Calculated properties

c-In2O3, W(In)-C(O) complex, In site (6 × O, 2.13–2.23 Å), q = +3
functional: r²SCAN
remark: such values missed their lab check
initial-state O 1s binding-energy shift from the perfect crystal (one atom 1.5 Å from the defect's centre): 3.14 eV
initial-state O 1s binding-energy shift from the perfect crystal (one atom 2.3 Å from the defect's centre): 2.19 eV
initial-state O 1s binding-energy shift from the perfect crystal (mean over 2 atoms 2.4 Å from the defect's centre): 1.85 eV
initial-state O 1s binding-energy shift from the perfect crystal (one atom 2.8 Å from the defect's centre): 1.82 eV
initial-state O 1s binding-energy shift from the perfect crystal (one atom 3.6 Å from the defect's centre): 1.14 eV
initial-state O 1s binding-energy shift from the perfect crystal (one atom 3.7 Å from the defect's centre): 0.79 eV

HfZrO4 (Pc), Mg on Hf's site next to Y on Zr's site, polar orthorhombic phase, Hf and Zr in alternate (001) planes, charge -1
functional: r²SCAN
remark: such values missed their lab check
initial-state O 1s binding-energy shift from the perfect crystal (one atom 1.2 Å from the defect's centre): 2.12 eV
initial-state O 1s binding-energy shift from the perfect crystal (one atom 2.0 Å from the defect's centre): 1.95 eV
initial-state O 1s binding-energy shift from the perfect crystal (one atom 2.1 Å from the defect's centre): -0.58 eV
initial-state O 1s binding-energy shift from the perfect crystal (one atom 2.2 Å from the defect's centre): -0.43 eV
initial-state O 1s binding-energy shift from the perfect crystal (one atom 2.7 Å from the defect's centre): -0.43 eV
initial-state O 1s binding-energy shift from the perfect crystal (one atom 2.8 Å from the defect's centre): -0.22 eV